Relaxed structures from a DFT study of a regular Al-O bond near the interface of SiO2 on the polar faces of Al0.25Ga0.75N

They can include metastable forms and reference structures, such as a clean host or a free molecule. Learned potentials proposed many of the starting structures, and made any amorphous part.

A reaction's end (Al20Ga59H8N75O73Si33), relaxed in r2SCAN:
268
Lattice="11.4786 0 0 -0.4415 11.4701 0 0.8757 -0.6175 24.9292" pbc="T T T"
N 8.517 7.154 0.505
N 2.332 8.821 0.452
N 4.653 11.055 0.577
N 9.44 4.141 0.677
N 6.27 4.882 0.742
N 3.327 5.703 0.719
N 0.192 6.431 0.704
N 5.445 7.927 0.686
N 1.07 3.382 0.841
N 10.785 9.548 0.843
N 1.917 0.412 0.866
N 10.412 1.118 0.92
N 7.262 1.895 0.857
N 4.168 2.682 0.939
N 7.817 10.325 0.857
Ga 10.327 7.697 1.232
Ga 4.125 9.295 1.216
Ga 6.82 0.079 1.344
Ga 3.78 0.838 1.307
Ga 11.191 4.685 1.336
Ga 8.064 5.383 1.253
Ga 1.954 7.019 1.268
Ga 7.249 8.509 1.304
Al 1.087 10.058 1.269
Ga 9.053 2.378 1.399
Ga 2.823 3.959 1.42
Al 5.053 6.164 1.372
Al 9.525 10.844 1.436
Al 0.63 1.647 1.453
Ga 5.944 3.157 1.488
N 8.087 5.435 3.236
N 10.33 7.712 3.21
N 4.157 9.221 3.218
N 1.153 9.976 3.19
N 6.821 0.082 3.295
N 3.775 0.847 3.281
N 0.676 1.638 3.316
N 9.027 2.396 3.343
N 11.222 4.681 3.281
N 5.055 6.21 3.273
N 2.022 7.006 3.252
N 7.21 8.475 3.254
N 9.502 10.787 3.308
N 5.956 3.195 3.4
N 2.857 3.988 3.354
Ga 1.998 0.318 3.869
Ga 10.379 1.117 3.928
Ga 4.17 2.646 3.94
Ga 1.082 3.427 3.945
Ga 9.447 4.201 3.921
Al 6.373 4.964 3.906
Al 3.31 5.74 3.901
Ga 0.219 6.471 3.873
Ga 8.571 7.209 3.878
Al 5.475 7.981 3.857
Al 2.434 8.754 3.876
Ga 10.84 9.492 3.859
Ga 7.716 10.27 3.898
Ga 4.623 11.014 3.914
Ga 7.261 1.868 3.954
N 2 0.33 5.815
N 6.396 4.959 5.798
N 3.289 5.749 5.804
N 0.261 6.441 5.85
N 8.6 7.231 5.829
N 5.481 8.019 5.77
N 2.473 8.734 5.804
N 10.85 9.504 5.81
N 10.387 1.109 5.863
N 7.256 1.835 5.888
N 4.173 2.645 5.881
N 1.057 3.437 5.876
N 9.514 4.211 5.868
N 7.696 10.308 5.853
N 4.663 11.002 5.883
Ga 9.045 2.397 6.442
Al 1.998 6.986 6.426
Ga 10.38 7.73 6.449
Al 4.207 9.246 6.446
Ga 9.505 10.773 6.435
Al 6.838 0.083 6.46
Ga 3.756 0.835 6.471
Ga 0.69 1.616 6.471
Ga 5.961 3.178 6.475
Ga 2.839 3.954 6.457
Al 11.254 4.692 6.462
Ga 8.147 5.453 6.507
Ga 5.075 6.226 6.468
Ga 7.261 8.5 6.452
Ga 1.134 10.024 6.461
N 2.017 6.98 8.335
N 6.852 0.104 8.355
N 3.737 0.88 8.426
N 0.738 1.571 8.415
N 9.047 2.39 8.36
N 5.936 3.212 8.43
N 2.875 3.917 8.394
N 11.267 4.666 8.353
N 5.139 6.21 8.447
N 10.376 7.753 8.395
N 7.254 8.474 8.404
N 4.269 9.219 8.371
N 1.166 10.086 8.431
N 9.53 10.762 8.375
N 8.11 5.433 8.463
Ga 10.391 1.116 8.933
Al 4.184 2.67 8.93
Ga 7.284 1.905 9.01
Ga 9.497 4.161 9.023
Ga 3.349 5.687 9.023
Ga 0.219 6.46 8.964
Al 5.56 7.956 9.041
Ga 2.469 8.765 8.974
Ga 7.743 10.273 8.968
Ga 4.648 11.061 8.98
Al 2.031 0.358 9.087
Ga 1.103 3.378 9.063
Al 6.392 4.932 9.117
Ga 8.615 7.228 9.079
Ga 10.879 9.518 9.056
N 10.37 1.145 10.831
N 4.152 2.712 10.762
N 9.513 4.097 10.938
N 0.277 6.5 10.892
N 7.794 10.288 10.9
N 2.057 0.382 11.042
N 7.323 1.912 10.964
N 1.056 3.291 11.025
N 3.291 5.722 11
N 8.654 7.224 11.017
N 5.558 7.985 10.963
N 2.525 8.722 10.967
N 10.93 9.558 11.034
N 4.642 11.031 10.964
N 6.381 4.909 11.09
Al 1.995 6.979 11.254
Al 4.265 9.255 11.357
Ga 9.563 10.835 11.375
Ga 6.901 0.112 11.514
Ga 3.874 0.986 11.52
Ga 11.277 4.681 11.543
Al 0.593 1.503 11.612
Al 9.085 2.359 11.559
Ga 5.877 3.061 11.569
Ga 2.829 3.885 11.641
Ga 8.229 5.401 11.635
Ga 7.362 8.519 11.65
Ga 10.43 7.741 11.741
Ga 1.225 10.055 11.747
Ga 5.057 6.202 11.767
O 5.052 1.953 13.022
O 11.585 0.75 13.144
H 4.851 8.808 13.06
O 9.283 2.026 13.244
H 2.909 3.839 13.16
O 6.894 -0.114 13.28
O 11.374 5.17 13.282
H 10.549 7.877 13.259
H 4.637 9.522 13.26
O 8.67 5.259 13.37
O 7.468 8.879 13.438
O 1.787 9.755 13.458
O 4.919 6.267 13.603
Si 10.218 0.966 14.024
Si 7.391 10.349 14.107
O 8.943 10.992 14.094
Si 10.054 5.257 14.191
Si 5.146 2.3 14.63
O 6.304 3.465 14.716
O 3.164 7.833 14.676
Si 2.619 9.362 14.769
O 3.936 10.343 14.8
Si 4.05 6.492 14.954
O 3.675 2.764 15.124
O 10.095 4.004 15.2
O 2.961 5.294 15.185
O 10.043 6.567 15.182
O 10.658 1.475 15.494
O 6.558 10.287 15.519
O 5.581 1.068 15.571
O 1.105 3.316 15.663
Si 2.644 3.821 15.793
Si 5.088 10.937 15.796
O 7.674 5.628 15.856
Si 11.028 2.98 15.998
Si 7.037 4.12 16.022
O 1.821 9.535 16.139
O 4.946 6.657 16.34
Si 8.873 6.689 16.275
O 8.535 8.278 16.507
O 8.048 3.046 16.684
O 10.795 9.689 16.694
O 5.827 4.318 17.089
Si 0.785 9.411 17.348
Si 9.334 9.421 17.348
O 4.59 10.578 17.286
O 2.91 3.861 17.366
O 10.538 3.079 17.557
Si 5.486 5.802 17.648
O 8.425 10.749 17.564
O 9.375 6.2 17.739
Si 8.971 2.98 18.027
O 0.872 7.934 18.04
O 1.193 10.555 18.435
O 6.825 6.298 18.474
O 4.304 5.648 18.735
Si 5.167 -0.433 18.831
O 8.743 1.594 18.806
Si 3.038 4.63 18.759
Si 8.289 0.056 18.888
Si 8.329 5.783 18.907
O 9.741 8.983 18.865
O 6.706 -0.037 19.035
O 8.473 4.168 19.027
O 1.729 5.545 19.022
O 4.285 0.911 19.07
Si 1.269 7.059 19.355
O 3.258 3.428 19.808
O 4.282 9.777 19.769
Si 1.508 -0.361 19.959
Si 3.467 1.859 20.115
O 2.511 7.808 20.066
O 1.98 1.175 20.159
Si 9.763 9.879 20.227
O 8.455 10.813 20.217
O 8.8 6.469 20.288
O 11.475 6.897 20.353
O 11.008 10.898 20.397
Si 3.165 9.118 20.746
O 2.006 10.234 20.942
Si 10.057 7.127 21.071
O 9.818 8.712 21.328
O 4.349 1.898 21.471
O 5.817 -0.257 22.054
O 3.645 8.668 22.24
Si 5.263 1.156 22.559
O 10.053 6.449 22.567
O 6.152 8.629 23.148
O 5.373 4.183 23.223
O 6.461 1.931 23.343
O 11.495 4.281 23.266
O 2.776 4.681 23.345
O 1.578 7.3 23.251
O 10.237 1.9 23.373
O 8.804 4.083 23.384
O 7.394 6.23 23.41
O 1.577 0.855 23.486
O 4.684 6.605 23.541
Ga 6.04 10.373 23.501
O 8.231 -0.579 23.562
O 8.713 8.306 23.634
Si 2.728 8.361 23.563
O 10.362 10.318 23.616
O 4.156 0.637 23.708
Ga 7.04 3.706 23.717
Ga 1.216 5.559 23.676
Si 8.946 6.719 23.709
O 2.025 9.839 23.718
Si 10.239 3.446 23.788
Si 4.226 5.064 23.846
Si 6.157 7.233 23.838
Ga 11.311 0.566 23.866
Si 2.749 -0.069 24.033
Si 8.888 9.842 24.014
H 1.975 2.756 24.745
H 8.105 1.248 24.761
H 11.605 9.022 24.752
H 5.136 2.102 24.853

A reaction's end (Al20Ga59H8N75O73Si33), relaxed in r2SCAN:
268
Lattice="11.4786 0 0 -0.4415 11.4701 0 0.8757 -0.6175 24.9292" pbc="T T T"
N 2.289 8.834 0.448
N 8.485 7.17 0.493
N 4.616 11.056 0.586
N 9.394 4.15 0.685
N 6.232 4.887 0.748
N 3.285 5.711 0.723
N 0.151 6.441 0.705
N 5.412 7.926 0.688
N 1.025 3.388 0.849
N 10.745 9.558 0.845
N 7.777 10.319 0.842
N 1.87 0.408 0.866
N 10.366 1.126 0.93
N 7.216 1.897 0.868
N 4.124 2.69 0.952
Ga 10.283 7.707 1.234
Ga 4.085 9.294 1.218
Ga 3.736 0.841 1.308
Ga 11.145 4.694 1.34
Ga 8.022 5.4 1.256
Ga 1.911 7.027 1.269
Ga 7.211 8.51 1.309
Al 1.043 10.06 1.284
Ga 6.784 0.078 1.35
Ga 9.005 2.386 1.407
Ga 2.777 3.968 1.429
Al 5.011 6.168 1.379
Al 9.477 10.849 1.438
Al 0.585 1.65 1.459
Ga 5.901 3.163 1.501
N 8.028 5.447 3.244
N 10.268 7.719 3.214
N 4.099 9.223 3.222
N 1.095 9.981 3.201
N 6.768 0.085 3.301
N 3.719 0.851 3.283
N 0.62 1.642 3.322
N 11.163 4.688 3.286
N 5 6.216 3.279
N 1.966 7.011 3.257
N 7.152 8.482 3.258
N 9.438 10.792 3.311
N 8.968 2.402 3.351
N 5.903 3.203 3.413
N 2.801 3.995 3.362
Ga 1.943 0.326 3.878
Ga 10.318 1.121 3.932
Ga 4.115 2.65 3.946
Ga 1.024 3.433 3.948
Ga 9.385 4.208 3.926
Al 6.313 4.974 3.923
Al 3.256 5.746 3.909
Ga 0.157 6.48 3.875
Ga 8.508 7.22 3.894
Al 5.417 7.986 3.867
Al 2.376 8.758 3.883
Ga 10.775 9.499 3.865
Ga 7.654 10.271 3.918
Ga 4.566 11.018 3.918
Ga 7.203 1.87 3.968
N 1.933 0.339 5.824
N 6.32 4.973 5.819
N 3.227 5.756 5.812
N 8.518 7.246 5.849
N 5.409 8.026 5.78
N 2.399 8.738 5.811
N 10.77 9.512 5.813
N 10.313 1.112 5.867
N 7.185 1.837 5.905
N 4.109 2.648 5.886
N 0.989 3.444 5.88
N 9.437 4.214 5.873
N 0.18 6.451 5.851
N 7.617 10.309 5.876
N 4.593 11.007 5.886
Al 1.922 6.982 6.422
Ga 9.426 10.779 6.45
Al 6.76 0.086 6.486
Ga 3.694 0.84 6.48
Ga 0.612 1.621 6.473
Ga 8.975 2.398 6.457
Ga 5.892 3.186 6.49
Ga 2.776 3.959 6.457
Al 11.178 4.697 6.455
Ga 8.075 5.463 6.518
Ga 5.005 6.247 6.505
Ga 10.299 7.743 6.46
Ga 7.17 8.506 6.499
Al 4.136 9.254 6.454
Ga 1.052 10.03 6.457
N 11.18 4.668 8.34
N 1.926 6.96 8.324
N 6.756 0.106 8.383
N 3.668 0.885 8.437
N 0.646 1.576 8.418
N 8.972 2.386 8.377
N 5.861 3.227 8.445
N 2.807 3.918 8.394
N 10.274 7.771 8.409
N 4.175 9.23 8.37
N 1.064 10.093 8.423
N 9.435 10.766 8.388
N 8.033 5.445 8.472
N 5.056 6.245 8.502
N 7.129 8.481 8.466
Al 4.113 2.675 8.946
Ga 0.115 6.464 8.944
Ga 2.376 8.757 8.921
Al 1.953 0.368 9.05
Ga 10.304 1.103 8.973
Ga 7.203 1.908 9.026
Ga 1.028 3.391 9.037
Ga 9.413 4.166 9.022
Ga 3.27 5.684 9.037
Ga 7.654 10.281 9.006
Ga 4.557 11.041 9.031
Al 6.318 4.95 9.136
Ga 8.512 7.241 9.107
Ga 10.776 9.537 9.077
Al 5.418 8.007 9.156
N 4.082 2.726 10.785
N 10.293 1.12 10.877
N 9.431 4.103 10.934
N 0.15 6.49 10.868
N 2.357 8.683 10.857
N 7.689 10.29 10.926
N 1.986 0.388 11.001
N 7.251 1.914 10.976
N 0.989 3.308 10.982
N 3.2 5.718 11.026
N 8.533 7.246 11.049
N 4.528 11.021 11.023
N 6.318 4.93 11.095
N 10.825 9.579 11.079
Al 1.872 6.951 11.197
N 5.34 8.075 11.153
Ga 6.79 0.114 11.528
Ga 3.797 0.999 11.509
Ga 11.197 4.673 11.521
Ga 9.431 10.832 11.535
Al 0.544 1.54 11.556
Al 9.015 2.369 11.559
Ga 5.819 3.083 11.584
Ga 1.177 10.05 11.581
Ga 2.743 3.888 11.662
Ga 8.162 5.409 11.666
Ga 10.328 7.741 11.745
Ga 7.215 8.54 11.694
Al 3.938 9.332 11.663
Ga 4.976 6.207 11.804
O 5.083 1.99 13.04
O 2.662 9.756 13.105
O 11.697 0.949 13.171
H 2.78 3.771 13.181
O 6.941 -0.059 13.299
O 9.298 2.133 13.254
O 11.41 5.141 13.259
H 10.537 7.858 13.259
O 8.715 5.279 13.378
O 7.515 8.916 13.465
O 5.006 5.974 13.627
O 9.081 11.037 13.755
Si 10.285 1.083 13.963
Si 7.496 10.412 14.05
Si 10.105 5.246 14.188
O 3.35 7.713 14.54
Si 5.236 2.3 14.645
H 1.982 0.552 14.682
Si 3.016 9.28 14.67
O 6.439 3.414 14.753
Si 4.163 6.36 14.947
O 4.381 10.085 14.907
H 2.584 0.602 15.114
O 3.788 2.805 15.154
O 10.166 4.003 15.216
O 10.13 6.554 15.181
O 2.978 5.283 15.26
O 10.642 1.464 15.492
O 5.61 1.042 15.579
O 6.915 10.485 15.572
O 1.171 3.249 15.664
Si 2.697 3.788 15.821
O 1.912 9.456 15.836
O 7.782 5.596 15.891
Si 5.371 10.937 15.861
Si 11.086 2.961 16.004
Si 7.153 4.08 16.057
O 5.064 6.598 16.316
Si 8.975 6.674 16.289
O 8.657 8.271 16.514
O 8.156 3.013 16.743
O 10.947 9.648 16.654
O 5.937 4.28 17.12
Si 0.988 9.362 17.177
O 2.959 3.8 17.395
Si 9.494 9.393 17.351
O 4.883 10.571 17.35
O 10.647 3.07 17.573
Si 5.602 5.775 17.646
O 8.642 10.751 17.624
O 9.487 6.188 17.749
O 1.07 7.91 17.936
Si 9.092 2.972 18.077
O 1.472 10.513 18.238
O 6.931 6.283 18.479
O 4.397 5.651 18.707
Si 3.145 4.616 18.753
Si 5.39 -0.461 18.906
O 8.903 1.593 18.876
Si 8.441 5.786 18.922
O 9.884 8.904 18.852
Si 8.496 0.042 18.955
O 1.841 5.534 19.016
O 4.51 0.891 19.119
O 8.598 4.173 19.066
O 6.921 -0.075 19.155
Si 1.388 7.058 19.305
Si 1.709 -0.373 19.754
O 3.433 3.436 19.805
O 4.471 9.723 19.794
O 2.112 1.184 19.938
O 2.607 7.824 20.034
Si 3.598 1.854 20.072
Si 9.97 9.838 20.186
O 11.214 10.859 20.172
O 8.904 6.503 20.29
O 11.58 6.877 20.294
O 8.679 10.788 20.267
Si 3.286 9.117 20.728
O 2.176 10.29 20.82
Si 10.187 7.123 21.067
O 10.055 8.719 21.33
O 4.332 1.884 21.508
O 5.79 -0.264 22.079
O 3.652 8.669 22.254
Si 5.246 1.149 22.594
O 10.1 6.452 22.572
O 5.343 4.172 23.237
O 1.556 7.307 23.236
O 6.152 8.629 23.157
O 11.477 4.27 23.284
O 2.748 4.695 23.344
O 6.444 1.925 23.371
O 10.196 1.908 23.38
O 8.775 4.095 23.38
O 7.395 6.247 23.399
O 1.547 0.876 23.494
O 4.677 6.599 23.538
Ga 6.016 10.367 23.523
O 8.202 -0.567 23.565
O 8.733 8.324 23.568
Si 2.695 8.378 23.552
O 10.337 10.344 23.616
O 4.131 0.637 23.736
Ga 7.014 3.708 23.728
Ga 1.185 5.568 23.679
Si 8.951 6.738 23.682
O 1.991 9.857 23.672
Si 10.204 3.454 23.796
Si 4.199 5.067 23.85
Si 6.146 7.229 23.839
Ga 11.281 0.587 23.878
Si 2.712 -0.062 24.033
Si 8.864 9.852 23.998
H 8.055 1.252 24.771
H 1.93 2.76 24.753
H 11.567 9.035 24.753
H 5.092 2.118 24.868

A reaction's end (Al20Ga59H8N75O73Si33), relaxed in r2SCAN:
268
Lattice="11.4786 0 0 -0.4415 11.4701 0 0.8757 -0.6175 24.9292" pbc="T T T"
N 2.323 8.82 0.441
N 8.509 7.153 0.506
N 4.643 11.054 0.569
N 9.432 4.14 0.667
N 6.264 4.882 0.731
N 3.318 5.703 0.707
N 0.183 6.43 0.692
N 5.439 7.927 0.674
N 7.254 1.895 0.845
N 1.061 3.383 0.828
N 10.778 9.549 0.831
N 7.809 10.323 0.85
N 1.907 0.412 0.854
N 10.403 1.118 0.908
N 4.16 2.684 0.93
Ga 8.057 5.381 1.247
Ga 10.32 7.698 1.223
Ga 4.117 9.292 1.206
Ga 6.813 0.081 1.333
Ga 3.77 0.84 1.296
Ga 11.182 4.685 1.326
Ga 1.944 7.018 1.256
Ga 7.241 8.508 1.298
Al 1.078 10.058 1.26
Al 0.62 1.649 1.44
Ga 9.044 2.377 1.387
Ga 2.813 3.961 1.409
Al 5.045 6.164 1.36
Al 9.517 10.845 1.425
Ga 5.937 3.158 1.477
N 8.079 5.437 3.227
N 2.012 7.01 3.239
N 10.321 7.715 3.199
N 7.202 8.477 3.243
N 4.147 9.223 3.205
N 1.143 9.98 3.178
N 6.813 0.087 3.282
N 3.764 0.851 3.268
N 0.666 1.643 3.303
N 9.018 2.4 3.33
N 2.846 3.992 3.341
N 11.212 4.684 3.271
N 5.046 6.212 3.259
N 9.493 10.791 3.295
N 5.948 3.199 3.387
Al 5.466 7.984 3.843
Ga 10.829 9.496 3.847
Ga 1.987 0.324 3.857
Ga 10.369 1.121 3.915
Ga 7.253 1.873 3.943
Ga 4.162 2.651 3.924
Ga 1.072 3.431 3.934
Ga 9.438 4.203 3.912
Al 6.364 4.968 3.894
Al 3.3 5.744 3.887
Ga 0.209 6.475 3.862
Ga 8.563 7.212 3.868
Al 2.423 8.758 3.862
Ga 7.707 10.273 3.884
Ga 4.613 11.019 3.897
N 1.986 0.339 5.802
N 10.377 1.116 5.849
N 6.387 4.966 5.784
N 3.279 5.757 5.788
N 0.249 6.449 5.837
N 8.591 7.236 5.817
N 5.472 8.024 5.752
N 2.459 8.741 5.788
N 10.836 9.51 5.795
N 7.687 10.313 5.835
N 7.25 1.845 5.875
N 4.166 2.654 5.863
N 1.047 3.444 5.865
N 9.503 4.215 5.859
N 4.653 11.011 5.863
Al 6.831 0.091 6.44
Ga 3.746 0.846 6.448
Ga 9.039 2.401 6.438
Ga 2.831 3.961 6.44
Al 11.243 4.699 6.447
Al 1.987 6.992 6.412
Ga 10.368 7.739 6.439
Ga 7.251 8.507 6.437
Al 4.197 9.253 6.422
Ga 1.117 10.032 6.444
Ga 9.494 10.781 6.422
Ga 0.674 1.624 6.463
Ga 5.953 3.186 6.463
Ga 8.136 5.459 6.496
Ga 5.066 6.232 6.453
N 6.848 0.116 8.327
N 11.255 4.678 8.335
N 2.005 6.985 8.32
N 4.257 9.226 8.337
N 3.725 0.895 8.398
N 0.718 1.584 8.409
N 9.046 2.394 8.357
N 5.928 3.224 8.417
N 2.867 3.926 8.377
N 5.13 6.217 8.427
N 10.362 7.768 8.386
N 7.244 8.482 8.386
N 1.14 10.099 8.414
N 9.516 10.773 8.358
N 8.099 5.44 8.452
Al 4.177 2.681 8.913
Ga 0.203 6.471 8.946
Ga 2.459 8.781 8.934
Ga 4.642 11.068 8.941
Al 2.022 0.373 9.047
Ga 10.376 1.11 8.951
Ga 7.276 1.914 8.994
Ga 1.094 3.395 9.043
Ga 9.487 4.172 9.011
Ga 3.346 5.695 9.004
Al 5.546 7.967 9.022
Ga 7.733 10.282 8.953
Al 6.381 4.944 9.112
Ga 8.602 7.235 9.069
Ga 10.848 9.537 9.051
N 4.146 2.726 10.749
N 10.363 1.131 10.855
N 7.321 1.928 10.945
N 9.508 4.114 10.924
N 0.261 6.508 10.875
N 5.554 7.981 10.929
N 2.489 8.746 10.909
N 7.771 10.291 10.874
N 4.641 11.052 10.893
N 2.054 0.391 11.012
N 1.054 3.315 11
N 3.285 5.739 10.982
N 8.647 7.228 11.008
N 10.887 9.576 11.047
N 6.369 4.925 11.091
Al 1.983 6.993 11.19
Al 4.281 9.265 11.397
Ga 6.875 0.12 11.466
Ga 3.886 0.988 11.466
Al 9.081 2.378 11.537
Ga 11.268 4.694 11.536
Ga 9.501 10.838 11.486
Al 0.601 1.536 11.581
Ga 5.875 3.075 11.56
Ga 2.827 3.904 11.63
Ga 8.219 5.408 11.637
Ga 7.332 8.52 11.613
Ga 1.199 10.06 11.607
Ga 10.414 7.739 11.735
Ga 5.044 6.237 11.772
O 5.076 1.974 13.015
H 4.218 9.253 12.968
H 2.99 9.559 13.036
H 2.903 3.846 13.15
O 6.919 -0.073 13.239
O 11.687 0.883 13.166
O 9.323 2.117 13.23
O 11.362 5.181 13.278
H 10.575 7.878 13.251
O 8.665 5.263 13.376
O 7.521 8.894 13.393
O 2.054 9.73 13.469
O 4.866 6.272 13.609
O 9.03 11.022 13.8
Si 10.272 1.042 13.961
Si 7.435 10.376 14.008
Si 10.048 5.26 14.198
Si 5.178 2.283 14.628
O 6.328 3.453 14.754
O 3.134 7.773 14.916
Si 4.071 6.436 15.004
Si 2.731 9.318 14.983
O 4.032 10.255 15.022
O 3.698 2.709 15.136
O 10.123 4.016 15.224
O 2.986 5.233 15.215
O 10.025 6.573 15.194
O 10.615 1.46 15.484
O 6.726 10.354 15.482
O 5.639 1.054 15.562
O 1.124 3.253 15.662
Si 2.662 3.759 15.807
O 7.702 5.571 15.909
Si 5.247 10.939 15.854
Si 11.039 2.958 15.998
Si 7.07 4.061 16.073
O 1.688 9.613 16.13
Si 8.879 6.658 16.315
O 5.01 6.568 16.362
O 8.495 8.233 16.582
O 8.089 2.985 16.724
O 10.697 9.714 16.748
O 5.875 4.241 17.161
O 2.923 3.804 17.383
Si 0.695 9.44 17.382
Si 9.253 9.396 17.431
O 4.868 10.606 17.382
O 10.583 3.048 17.565
Si 5.529 5.735 17.688
O 8.306 10.689 17.691
O 9.412 6.172 17.77
O 0.839 7.957 18.044
Si 9.026 2.94 18.061
O 6.859 6.244 18.52
O 1.138 10.58 18.452
Si 3.04 4.612 18.756
O 4.324 5.607 18.753
Si 5.234 -0.388 18.92
O 8.848 1.562 18.867
Si 8.372 5.745 18.94
O 9.728 8.97 18.931
Si 8.293 0.063 19.023
O 1.743 5.56 18.969
O 4.252 0.901 19.068
O 8.528 4.132 19.057
O 6.718 0.111 19.274
Si 1.28 7.064 19.339
O 3.226 3.43 19.833
O 4.316 9.788 19.793
Si 1.501 -0.355 19.987
O 2.532 7.82 20.024
Si 3.455 1.861 20.125
O 1.968 1.18 20.19
O 8.841 6.44 20.317
Si 9.78 9.861 20.297
O 8.47 10.791 20.33
O 11.512 6.874 20.367
O 11.013 10.893 20.454
Si 3.182 9.116 20.741
O 2.022 10.23 20.932
Si 10.098 7.1 21.097
O 9.874 8.681 21.375
O 4.363 1.899 21.461
O 5.791 -0.269 22.07
O 3.641 8.647 22.232
Si 5.261 1.157 22.563
O 10.079 6.431 22.597
O 6.152 8.623 23.133
O 5.365 4.172 23.218
O 1.566 7.3 23.242
O 6.466 1.928 23.337
O 11.502 4.259 23.258
O 2.77 4.686 23.331
O 10.22 1.894 23.364
O 8.801 4.083 23.372
O 7.395 6.225 23.401
O 1.564 0.85 23.47
O 4.686 6.599 23.529
Ga 6.031 10.363 23.505
O 8.709 8.298 23.63
Si 2.718 8.359 23.554
O 10.351 10.316 23.608
O 7.78 10.884 23.557
O 4.139 0.661 23.707
Ga 7.037 3.707 23.709
Ga 1.206 5.556 23.666
Si 8.947 6.712 23.712
O 2.028 9.843 23.698
Si 10.233 3.441 23.778
Si 4.221 5.061 23.836
Si 6.157 7.228 23.827
Ga 11.299 0.564 23.855
Si 2.74 -0.065 24.023
Si 8.878 9.836 24.008
H 8.097 1.249 24.748
H 1.965 2.759 24.732
H 11.597 9.021 24.739
H 5.125 2.108 24.846
